[DFT-r2SCAN] Sm4Pd10In21 [C2/m]: reflectance (450 nm) = 59 %, reflectance (550 nm) = 60 %, reflectance (633 nm) = 60 %, reflectance (650 nm) = 60 %
[DFT-r2SCAN] Rh8Pt2Al [C2/m]: reflectance (450 nm) = 73 %, reflectance (550 nm) = 78 %, reflectance (633 nm) = 80 %, reflectance (650 nm) = 80 %
[DFT-r2SCAN] Mg2Ga2Al [P4/mbm]: reflectance (450 nm) = 78 %, reflectance (550 nm) = 74 %, reflectance (633 nm) = 57 %, reflectance (650 nm) = 54 %
[DFT-r2SCAN] Y4Co3Ga16 [P4/mmm]: reflectance (450 nm) = 58 %, reflectance (550 nm) = 58 %, reflectance (633 nm) = 58 %, reflectance (650 nm) = 58 %
[DFT-r2SCAN] Ca2Mg [Cmcm]: reflectance (450 nm) = 62 %, reflectance (550 nm) = 65 %, reflectance (633 nm) = 64 %, reflectance (650 nm) = 64 %
[DFT-r2SCAN] La3Pt4Sb4 [Immm]: reflectance (450 nm) = 42 %, reflectance (550 nm) = 43 %, reflectance (633 nm) = 46 %, reflectance (650 nm) = 46 %
[DFT-r2SCAN] Zr6RuIr [I4/mmm]: reflectance (450 nm) = 55 %, reflectance (550 nm) = 58 %, reflectance (633 nm) = 58 %, reflectance (650 nm) = 58 %
[DFT-r2SCAN] Ta6CrRh [I4/mmm]: reflectance (450 nm) = 54 %, reflectance (550 nm) = 58 %, reflectance (633 nm) = 63 %, reflectance (650 nm) = 63 %